Relaxed structures from a DFT study of gaseous BH2(NiPr2); name: (diisopropylamino)borane

They can include metastable forms and fragments. An ion may have rearranged or come apart. Learned potentials proposed many of the starting structures.

The neutral form of BH2(NiPr2) (1 B, 6 C, 16 H and 1 N atoms, singlet), relaxed in ωB97X-D3(BJ):
24
pbc="F F F"
B 1.052 1.541 0.899
H 1.869 2.062 0.191
H 0.894 1.914 2.031
C 0.061 1.047 -1.993
C 0.415 -0.022 -0.959
C 1.806 -0.612 -1.196
N 0.278 0.495 0.419
C -0.732 -0.163 1.266
C -2.149 0.023 0.717
C -0.399 -1.637 1.513
H -0.952 1.441 -1.815
H 0.098 0.629 -3.012
H 0.769 1.888 -1.942
H -0.313 -0.84 -1.069
H 2.029 -1.394 -0.455
H 1.872 -1.058 -2.202
H 2.578 0.168 -1.115
H -0.678 0.358 2.233
H -2.374 1.092 0.583
H -2.284 -0.482 -0.253
H -2.887 -0.401 1.415
H -1.121 -2.078 2.219
H 0.61 -1.739 1.941
H -0.442 -2.23 0.585

The cation of BH2(NiPr2) (1 B, 6 C, 16 H and 1 N atoms, charge +1, doublet), relaxed in ωB97X-D3(BJ):
24
pbc="F F F"
B -1.313 0.756 0.817
H -2.389 0.714 0.306
H -1.091 1.291 1.859
C 0.639 2.322 -0.539
C 1.011 0.879 -0.206
C 1.973 0.763 0.993
N -0.19 0.109 0.119
C -0.274 -1.303 -0.252
C -1.061 -2.079 0.802
C -0.906 -1.377 -1.656
H 1.549 2.885 -0.792
H 0.175 2.83 0.323
H -0.043 2.374 -1.401
H 1.468 0.383 -1.077
H 2.91 1.272 0.727
H 1.551 1.249 1.884
H 2.204 -0.286 1.228
H 0.764 -1.669 -0.31
H -2.102 -1.721 0.875
H -1.107 -3.14 0.517
H -0.584 -2.014 1.791
H -0.335 -0.789 -2.389
H -1.946 -1.021 -1.638
H -0.901 -2.429 -1.977

The neutral form of BH(NiPr2) (1 B, 6 C, 15 H and 1 N atoms, doublet), relaxed in ωB97X-D3(BJ):
23
pbc="F F F"
B -1.17 1.356 -1.221
H -1.28 1.155 -2.4
C 1.005 1.297 1.558
C -0.417 0.96 1.108
C -1.072 -0.104 1.99
N -0.466 0.591 -0.321
C 0.275 -0.631 -0.721
C 1.399 -0.295 -1.701
C -0.674 -1.694 -1.272
H 1.433 2.089 0.925
H 1 1.652 2.6
H 1.67 0.42 1.511
H -1.021 1.877 1.181
H -2.104 -0.298 1.662
H -1.1 0.235 3.038
H -0.517 -1.056 1.967
H 0.737 -1.035 0.192
H 0.987 0.111 -2.638
H 1.983 -1.197 -1.946
H 2.08 0.455 -1.272
H -1.161 -1.338 -2.193
H -1.46 -1.933 -0.54
H -0.125 -2.619 -1.509

The cation of BH(NiPr2) (1 B, 6 C, 15 H and 1 N atoms, charge +1, singlet), relaxed in ωB97X-D3(BJ):
23
pbc="F F F"
B 1.639 -0.337 0.612
H 2.719 -0.559 1.015
C -0.912 1.993 0.02
C 0.199 1.171 -0.616
C 1.532 1.911 -0.682
N 0.431 -0.089 0.161
C -0.661 -1.076 0.443
C -0.041 -2.22 1.24
C -1.314 -1.533 -0.853
H -0.659 2.266 1.056
H -1.044 2.92 -0.557
H -1.876 1.463 0.016
H -0.093 0.848 -1.627
H 1.857 2.233 0.323
H 1.441 2.818 -1.297
H 2.319 1.291 -1.148
H -1.389 -0.542 1.073
H 0.425 -1.859 2.175
H 0.708 -2.763 0.637
H -0.809 -2.948 1.533
H -2.095 -2.272 -0.617
H -1.797 -0.705 -1.39
H -0.579 -2.011 -1.519

The anion of BH(NiPr2) (1 B, 6 C, 15 H and 1 N atoms, charge -1, singlet), relaxed in ωB97X-D3(BJ):
23
pbc="F F F"
B -1.228 1.444 -1.234
H -1.127 0.943 -2.369
C 1.009 1.288 1.557
C -0.414 0.952 1.095
C -1.068 -0.11 1.987
N -0.483 0.616 -0.328
C 0.256 -0.6 -0.714
C 1.389 -0.286 -1.697
C -0.681 -1.679 -1.268
H 1.417 2.097 0.929
H 1.012 1.626 2.608
H 1.688 0.42 1.487
H -1.018 1.87 1.163
H -2.107 -0.275 1.66
H -1.081 0.217 3.042
H -0.534 -1.076 1.947
H 0.727 -1.022 0.192
H 0.967 0.169 -2.607
H 1.945 -1.199 -1.977
H 2.095 0.433 -1.252
H -1.2 -1.29 -2.158
H -1.442 -1.948 -0.519
H -0.123 -2.591 -1.548
